Calculated properties

With rev-vdW-DF2//r2SCAN+rVV10, we obtain for the reaction O-H* + MoOCl4 → O-MoOCl3* + HCl at a full inhibitor layer of bis(dimethylamino)dimethylsilane (bound by SiMe2(NMe2)2 + H* → SiC4H12N* + C2H7N; 2.1 per nm²), less one molecule per cell, on a-SiO2 slab with 4.1 surface OH per nm² (1.45 nm² cell) (remark: not checked against measurements; one patch of a glass that a learned potential made; the reference layer relaxed to a lower form; the slab has a lower form) a TS energy relative to separated reactants of 0.35 eV, a ΔETS = ETS(with inhibitor) − ETS(without inhibitor), best site on each surface of 0.63 eV, a ΔE_rxn (separated reactants → adsorbed products) of -0.24 eV and an overall reaction energy, separated reactants to separated products of 0.10 eV.